DFT results

Compound, Symmetry, Case, Theory, Remark, Result
ZrMoWN3, Imm2, -, PET-OMat-S (machine-learned potential), -, lowest optical phonon at the zone centre (negative if imaginary) -306.8 cm⁻¹
Ag2GeSTe2, Cmc2_1, [100] axis strained uniaxially by +0.8%, PET-OMAD-S+D3(BJ) (machine-learned potential), -, volume 25.7 Å³ per atom
AlCoSe3, Cmc2_1, -, LDA, doubtful: it includes the strain energy of another functional's geometry, formation energy -0.51 eV per atom
CsKGa2Pb2, P4mm, -, HSEsol, -, calculated band gap 0.00 eV
Sc2HfN3, P-3m1, -, r²SCAN, -, volume 11.5 Å³ per atom
AlSiO3, P-31m, (0001) plane strained biaxially by +1.5%, r²SCAN, -, volume 11.0 Å³ per atom
Sn2VSSe5, P3m1, -, sX-LDA, -, magnetic moment 0.15 μB per atom
VHfCN, R3m, +1.5% uniaxial strain along [1-100], PET-MAD-S 1.6 (machine-learned potential), -, volume 10.5 Å³ per atom
TiWPt2Al4, Pmm2, (001) plane strained biaxially by -1%, PBEsol, -, "density of states within about 0.2 eV of the Fermi level 0.511 states/eV per atom; energy relative to the unstrained cell 2.780 meV/atom; mean in-plane stress, positive in tension -3.003 GPa"
NiSbSn, R-3m, (0001) plane strained biaxially by -1.5%, r²SCAN, -, lattice constant a 4.454 Å; lattice constant c 21.78 Å; density 7.965 g/cm³; mean distance to the nearest neighbour 2.696 Å; shortest distance from Sn to its first shell of neighbours 2.688 Å; longest distance from Sn to its first shell of neighbours 3.136 Å
Ru2NiSn, P4/mmm, -, MACE-MPA-0 (machine-learned potential), -, formation energy 0.13 eV per atom
LaTiNO2, I2_12_12_1, "under biaxial strain of +3% in the (001) plane, other dimensions fixed", r²SCAN, -, "energy relative to the unstrained cell 29.93 meV/atom; mean in-plane stress, positive in tension 12.45 GPa"
AgCu2PSe4, I-42m, -, SCAN0, -, calculated band gap 2.40 eV
BaAl2ZrO6, P4/mmm, at 20 gigapascals, optB88-vdW, -, volume 9.8 Å³ per atom
UAu2, Cmcm, -, WC, -, magnetic moment 0.87 μB per atom
HfGeSi2O8, I-4m2, -, PBEsol, without LO-TO splitting, highest zone-center phonon 1067 cm⁻¹